Task: estimate the r2SCAN meta-GGA result for Ca6In2ON (space group Fm-3m).
Answer: minimum Ca–N interatomic distance 2.42 angstrom, minimum Ca–O interatomic distance 2.47 angstrom and minimum Ca–In interatomic distance 3.46 angstrom

Task: estimate the r2SCAN+U result for CsU(AsO4)2 (space group P-3m1).
Answer: minimum As–O interatomic distance 1.63 angstrom, minimum U–O interatomic distance 2.13 angstrom and minimum Cs–O interatomic distance 3.38 angstrom

Task: estimate the r2SCAN meta-GGA result for lithium plutonium antimonide (Li3PuSb2) (space group P-3m1).
Answer: minimum Li–Sb interatomic distance 2.75 angstrom, closest Li–Li contact distance 2.86 angstrom and minimum Pu–Sb interatomic distance 3.23 angstrom

Q: What does r2SCAN meta-GGA give for FePt2Cd intermetallic (space group P4/mmm)?
A: The minimum Fe–Pt interatomic distance is 2.62 angstrom and the closest Cd–Cd contact distance is 2.89 angstrom.

Task: estimate the r2SCAN+rVV10 result for silver tetrathiotungstate (space group I-42m).
Answer: minimum W–S interatomic distance 2.24 angstrom and minimum Ag–S interatomic distance 2.52 angstrom

Task: estimate the r2SCAN meta-GGA result for Mg3Ni2Pd (space group P4/mmm).
Answer: minimum Mg–Ni interatomic distance 2.62 angstrom and minimum Mg–Pd interatomic distance 2.71 angstrom

Task: estimate the r2SCAN meta-GGA result for Rb2LiBrF6 (space group Pmmn).
Answer: minimum Li–F interatomic distance 1.82 angstrom, minimum Br–F interatomic distance 1.91 angstrom and minimum Rb–F interatomic distance 2.77 angstrom

Task: estimate the r2SCAN+rVV10 result for K2Pu2ZrSe6 (space group C2/m).
Answer: minimum Zr–Se interatomic distance 2.72 angstrom, minimum Pu–Se interatomic distance 2.91 angstrom and minimum K–Se interatomic distance 3.26 angstrom

Q: What does r2SCAN meta-GGA give for ZnSe (space group R3m)?
A: The minimum Zn–Se interatomic distance is 2.45 angstrom.

Q: What does r2SCAN+rVV10 give for radium lead bromide (RaPb3Br8) (space group Pm-3m)?
A: The minimum Pb–Br interatomic distance is 3.19 angstrom and the minimum Ra–Br interatomic distance is 3.33 angstrom.

Task: estimate the r2SCAN+rVV10 result for CaI2·6H2O (space group P321).
Answer: minimum O–H interatomic distance 0.97 angstrom, minimum Ca–O interatomic distance 2.41 angstrom and minimum H–I interatomic distance 2.58 angstrom

Task: estimate the r2SCAN meta-GGA result for barium nickel germanide (BaNi2Ge) (space group R-3m).
Answer: minimum Ni–Ge interatomic distance 2.41 angstrom and minimum Ba–Ni interatomic distance 3.10 angstrom

Task: estimate the r2SCAN meta-GGA result for Ti2PtGa (space group P4/mmm).
Answer: minimum Ti–Pt interatomic distance 2.75 angstrom and minimum Ti–Ga interatomic distance 2.77 angstrom

Q: What does r2SCAN meta-GGA give for AcSi3N5 (space group P212121)?
A: The minimum Si–N interatomic distance is 1.68 angstrom and the minimum Ac–N interatomic distance is 2.51 angstrom.

Q: What does r2SCAN meta-GGA give for ZrNbSn intermetallic (space group I4/mmm)?
A: The closest Nb–Nb contact distance is 2.86 angstrom and the minimum Zr–Sn interatomic distance is 2.92 angstrom.

Task: estimate the r2SCAN meta-GGA result for BaAu4Al intermetallic (space group C2/m).
Answer: minimum Au–Al interatomic distance 2.48 angstrom and minimum Ba–Au interatomic distance 3.34 angstrom

Q: What does r2SCAN+rVV10 give for iron palladium telluride (FePd2Te6) (space group C2/m)?
A: The minimum Fe–Te interatomic distance is 2.65 angstrom and the minimum Pd–Te interatomic distance is 2.70 angstrom.

Q: What does r2SCAN+U give for strontium iron vanadium oxide (Sr3Fe2VO9) (space group P-3m1)?
A: The minimum V–O interatomic distance is 1.88 angstrom, the minimum Fe–O interatomic distance is 1.92 angstrom and the minimum Sr–O interatomic distance is 2.73 angstrom.

Q: What does r2SCAN meta-GGA give for Ti5TaRu4 intermetallic (space group P4/mmm)?
A: The minimum Ti–Ru interatomic distance is 2.65 angstrom and the minimum Ti–Ta interatomic distance is 2.85 angstrom.

Task: estimate the r2SCAN meta-GGA result for Ti5VRu4 intermetallic (space group P4/mmm).
Answer: minimum Ti–Ru interatomic distance 2.65 angstrom and minimum Ti–V interatomic distance 2.73 angstrom

Task: estimate the r2SCAN meta-GGA result for YPdPtAl intermetallic (space group P-6m2).
Answer: minimum Pt–Al interatomic distance 2.58 angstrom, minimum Pd–Al interatomic distance 2.63 angstrom, minimum Y–Pd interatomic distance 2.94 angstrom and minimum Y–Pt interatomic distance 2.98 angstrom

Task: estimate the r2SCAN meta-GGA result for lithium terbium thulium selenide (Li3Tb2TmSe6) (space group C2/m).
Answer: minimum Li–Se interatomic distance 2.82 angstrom, minimum Tm–Se interatomic distance 2.82 angstrom and minimum Tb–Se interatomic distance 2.86 angstrom

Q: What does r2SCAN meta-GGA give for PdPtSi (space group P-62m)?
A: The minimum Pt–Si interatomic distance is 2.37 angstrom and the minimum Pd–Si interatomic distance is 2.52 angstrom.

Task: estimate the r2SCAN meta-GGA result for Cr2Pt9Ag (space group P4/mmm).
Answer: minimum Cr–Pt interatomic distance 2.72 angstrom, closest Pt–Pt contact distance 2.74 angstrom and minimum Pt–Ag interatomic distance 2.78 angstrom